TaW3S7Se (space group P3m1) / optB86b-vdW / computed band gap: 0.00 eV
KYBiTaO6 (space group P4mm) / DFT-PBE / computed band gap: 1.78 eV